Calculated properties

| Formula | Symmetry | System | Functional | Work function [eV] |
|---|---|---|---|---|
| MgPd4Pt4(100) surface | No. 139 | 8.3 Å thin film | DFT-PBEsol | 5.05 |
| Ni2PtTi2(100) surface | No. 127 | 6.7 Å thin film | DFT-PBEsol | 3.91 |
| Ge2Pt3Si2(001) surface | No. 12 | 14.9 Å thin film | DFT-r2SCAN | 4.71 |
| CoIrSc2(110) surface | No. 225 | 8.9 Å thin film | DFT-r2SCAN | 4.09 |